DFT results

When PdCo₃Ni₂ [P6̄m2] ((112̄0) plane strained biaxially by -0.5%) is calculated with r²SCAN+rVV10, the N(E) within ~0.2 eV of EF is 0.920 states/eV per atom, the spin polarization ratio near the Fermi energy is -69.82 %, the largest on-site spin moment is 2.028 μB, the strain energy per atom is 0.569 meV/atom and the ⟨σ∥⟩ (tension positive) is -1.685 GPa.

We ran LDA on ordered Ta₀.₅Nb₀.₅Au [P4/mmm] (remark: doubtful) and found that its N(E) within ~0.2 eV of EF is 0.784 states/eV per atom and its average electron speed at the Fermi level is 4.316 10⁵ m/s.

We ran BEEF-vdW on GaAgZr [C2/m] and found that its N(E) within ~0.2 eV of EF is 0.641 states/eV per atom.

When GaTi₆O [R3̄] is calculated with r²SCAN, the N(E) within ~0.2 eV of EF is 0.774 states/eV per atom.

We ran HSE12 on PtLaSi [I4₁md] and found that its N(E) within ~0.2 eV of EF is 0.432 states/eV per atom.

When Ga₄BP₄Sb [R3m] (6 GPa) is calculated with r²SCAN+SOC, the N(E) within ~0.2 eV of EF is 0.108 states/eV per atom.

We ran revTPSS on CoNiGeSi3 [R3m] (+1.6% uniaxial strain along [0001], other dimensions held) and found that its N(E) within ~0.2 eV of EF is 0.202 states/eV per atom.

When ZnPtAuSc [F4̄3m] is calculated with MS1, the N(E) within ~0.2 eV of EF is 0.405 states/eV per atom and the average electron speed at the Fermi level is 8.465 10⁵ m/s.

We ran GGA-PBEsol on V₃C₂ [R3̄c] and found that its N(E) within ~0.2 eV of EF is 0.661 states/eV per atom, its GH is 139.8 GPa, its isotropic Young's modulus in the Voigt–Reuss–Hill (VRH) scheme is 359.2 GPa, its c11 is 442.3 GPa, its c12 is 207.5 GPa and its c13 is 184.8 GPa.

When RuHf₂N [Immm] is calculated with PBEsol+SOC, the N(E) within ~0.2 eV of EF is 0.809 states/eV per atom.

When Ti₃NbSi₂Ge₂ [Pmmm] is calculated with LDA, the N(E) within ~0.2 eV of EF is 0.623 states/eV per atom.

When PbAl₂Fe₃ [P6̄m2] is calculated with AM05, the N(E) within ~0.2 eV of EF is 0.443 states/eV per atom, the spin polarization ratio near the Fermi energy is -30.42 % and the largest on-site spin moment is 1.960 μB.

We ran r²SCAN-L on GaCu₂Au₄ [I4/mmm] and found that its N(E) within ~0.2 eV of EF is 0.289 states/eV per atom.

When YMn2In [R3m] is calculated with AM05 (remark: doubtful: a missing or small moment may come from starting with too little spin, or none), the N(E) within ~0.2 eV of EF is 1.095 states/eV per atom, the average electron speed at the Fermi level is 1.825 10⁵ m/s and the largest on-site spin moment is 0.000 μB.

We ran AM05 on Al₂NiCu₂Zr₃Mg [Amm2] and found that its N(E) within ~0.2 eV of EF is 0.682 states/eV per atom.

We ran r²SCAN+rVV10 on NbMo₂HfN₄ [Pmm2] (remark: doubtful: the average over energy may be far from the value at the Fermi level itself, and can even change the other way) and found that its N(E) within ~0.2 eV of EF is 0.288 states/eV per atom.